First-principles data

r2SCAN run on Lu2SSeH2 (P-3m1) finished: formation energy per atom = -1.60 eV/atom
SevenNet-l3i5+D3(BJ) (machine-learned potential) run on BiSbOS2 (P4/nmm) finished: formation energy per atom = -0.76 eV/atom
r2SCAN run on SrCuCl4 (I4/mcm) (remark: not the ground state) finished: formation energy per atom = -1.76 eV/atom
LDA run on hexagonal BaPdO3 (P6_3mc, No. 186) finished: formation energy per atom = -1.77 eV/atom
HSE06 run on trigonal CsCdTlCl6 (P312, No. 149) finished: formation energy per atom = -1.27 eV/atom
mBEEF run on FeRhAl2 (P4/mmm) finished: formation energy per atom = -0.83 eV/atom
MACE-MPA-0 (machine-learned potential) run on tetragonal NiZn2Si (I4/mmm, No. 139) finished: formation energy per atom = -0.05 eV/atom
PET-MAD-S 1.6 (machine-learned potential) run on HfThI8 (I-4m2) finished: formation energy per atom = -1.32 eV/atom